First-principles data

rutile (TiO2), Tc dopant on a Ti site, charge +1, spin 1, about C2 symmetry, nucleus: Ti with 6 O at 1.88 to 2.03 Å, 3.01 Å from the atom with the most spin, mean of 2 alike
functional: PBEsol on HSE06 geometries
remark: not checked against measurements
e²qQ/h of ⁴⁷Ti: -15.3 MHz

hafnium zirconium oxide HfZrO4 (space group Pc, #7), Ti dopant on a Hf site adjacent to an Y dopant on a Zr site, polar orthorhombic phase, Hf and Zr in alternate (001) planes, charge 0, spin 1/2, about C1 symmetry, nucleus: Ti with 7 O at 1.93 to 2.29 Å, part of the defect, 2.03 Å from the atom with the most spin
functional: DD-PBE0 on HSE06 geometries
remark: not checked against measurements; a lower, rearranged state exists
e²qQ/h of ⁴⁷Ti: 34.3 MHz

magnesium oxide MgO, Ti dopant on a Mg site adjacent to an interstitial H atom, charge 0, spin 1/2, about Cs symmetry, nucleus: Ti with 1 H at 1.62 Å and 6 O at 2.15 to 2.18 Å, part of the defect and with the most spin
functional: DD-PBE0 on HSE06 geometries
remark: not checked against measurements
e²qQ/h of ⁴⁷Ti: 47.7 MHz

m-HfO2, Ti dopant on a Hf site adjacent to a Zr dopant on a Hf site, charge -1, spin 1/2, about C1 symmetry, nucleus: Ti with 7 O at 2.03 to 2.32 Å, part of the defect and with the most spin
functional: HSE06 hybrid DFT
remark: not checked against measurements
e²qQ/h of ⁴⁷Ti: 64.2 MHz
electric field gradient asymmetry parameter: 0.62

4H-SiC (space group P63mc), Si on C's site next to Ti on Si's site, 4H polytype, charge +1, spin 1/2, on the quasi-cubic site of C and the quasi-cubic site of Si, about C3v symmetry, nucleus: Ti with 4 C at 1.97 to 2.16 Å and 4 Si at 2.49 to 2.57 Å, part of the defect, 2.49 Å from the atom with the most spin
functional: HSE06 hybrid DFT
remark: not checked against measurements
e²qQ/h of ⁴⁷Ti: 25.7 MHz
electric field gradient asymmetry parameter: 0.00

tetragonal SrTiO3 (space group I4/mcm, #140), vanadium dopant on a Ti site, charge -1, spin 1, about C1 symmetry, nucleus: Ti with 6 O at 1.85 to 2.04 Å, 3.87 Å from the atom with the most spin
functional: HSE06 hybrid DFT
remark: not checked against measurements; some of the distortion may be the host's own
e²qQ/h of ⁴⁷Ti: -17.8 MHz
electric field gradient asymmetry parameter: 0.22

HfSiO4 (space group I41/amd), Si on Hf's site next to Ti on Hf's site, charge -1, spin 1/2, about Cs symmetry, nucleus: Ti with 7 O at 1.97 to 2.21 Å, part of the defect and with the most spin
functional: r²SCAN on HSE06 geometries
remark: not checked against measurements
e²qQ/h of ⁴⁷Ti: 41.9 MHz

aluminum nitride AlN, O dopant on a N site adjacent to a Ti dopant on an Al site, charge +1, spin 1/2, about Cs symmetry, nucleus: Ti with 3 N at 1.94 to 2.07 Å and 1 O at 2.10 Å, part of the defect and with the most spin
functional: HSE06 hybrid DFT
remark: not checked against measurements
e²qQ/h of ⁴⁷Ti: -31.0 MHz
electric field gradient asymmetry parameter: 0.32

monoclinic ZrO2 (space group P21/c), Ti on Zr's site next to a vacancy of O, charge 0, spin 1, on the O site with 3 Zr at a mean 2.09 Å, about C1 symmetry, nucleus: Ti with 6 O at 2.04 to 2.28 Å, part of the defect and with the most spin
functional: PBEsol on HSE06 geometries
remark: not checked against measurements; the sign means little, as η is near 1
e²qQ/h of ⁴⁷Ti: 26.7 MHz